crystal & space group & theory & remark & net magnetic moment μ [μB per atom] \\
\hline
HfO12V4 & R-3, rhombohedral & DFT (r2SCAN) & - & 0.00 \\
ordered CaTe0.2Se0.6S0.2 & R3m, rhombohedral & HSE06+D3 & - & 0.00 \\
ordered TiFe2Sn0.5Si0.5 & P4/mmm, tetragonal & DFT (r2SCAN) & - & 0.00 \\
NbMoAs2S4 & P-1 & DFT (r2SCAN) & - & 0.00 \\
calcite-type AlBO3 & - & r2SCANh & - & 0.00 \\
Sr-åkermanite (Sr2MgSi2O7) & P-421m & r2SCAN+rVV10 & - & 0.00 \\
Al6CrO24SiV4 & P1, triclinic & DFT (r2SCAN) & - & 0.00 \\
SrMo2Si2C & P4/mmm & DFT (r2SCAN) & - & 0.00 \\
Bi2Hf3 & I4/mmm, tetragonal & optB86b-vdW & - & 0.00 \\
Na2ZnH2Te & Pmmn & r2SCAN+rVV10 & - & 0.00 \\
MgPo4Y2 & Pnma, orthorhombic & r2SCAN+rVV10 & - & 0.00 \\
N2NaSc6 & P-3m1, trigonal & DFT (r2SCAN) & the magnetic order is undecided & 0.00 \\
O32PoSn7Sr16 & P2/m, monoclinic & DFT (r2SCAN) & - & 0.00 \\
B8MgMo3 & Fmmm, orthorhombic & DFT (r2SCAN) & - & 0.00 \\
Ba6CuO24Sn8Sr & Cm, monoclinic & r2SCANh & the magnetic order is undecided & 0.03 \\
Os5Ga2Si6 & I4122 & r2SCAN+rVV10 & - & 0.00 \\
NaBiHf2O6 & R3 & DFT (r2SCAN) & - & 0.00 \\
α-O5PTa & - & DFT (r2SCAN) & - & 0.00 \\
Au14GdNaSe16 & C2/m, monoclinic & r2SCAN+rVV10 & the magnetic order is undecided & 0.22 \\
MnN & P4/mmm, tetragonal & DFT (r2SCAN) & - & 0.06 \\
DyErHoO6Y & Ibca, orthorhombic & DFT (r2SCAN) & 4f moments left out & 0.00 \\
Co2Sn3Te3 & P2_1/c, monoclinic & r2SCAN+rVV10 & - & 0.00 \\
ordered LiMg0.5Zn0.5As & I-42d, tetragonal & DFT (r2SCAN) & - & 0.00 \\
Li2In5As3Te4 & Cmc21 & r2SCAN+rVV10 & - & 0.00 \\
IrY2 & Fm-3m, cubic & DFT (r2SCAN) & - & 0.00 \\
O5SiTm2 & C2/c, monoclinic & hybrid DFT (HSE06) & 4f moments left out & 0.00 \\
LiBaMg3Te4I & P213 & r2SCAN+rVV10 & - & 0.00 \\
CaO8Re2 & P-3m1, trigonal & DFT (r2SCAN) & - & 0.00 \\
VRe4C3 & P-6m2 & DFT (r2SCAN) & - & 0.00 \\
Ti5Nb3N10 & Amm2 & DFT (r2SCAN) & - & 0.00 \\
RuSiV & Pnma, orthorhombic & DFT (r2SCAN) & - & 0.00 \\
La3NaTe4 & P6_3/mmc, hexagonal & r2SCAN+rVV10 & - & 0.00 \\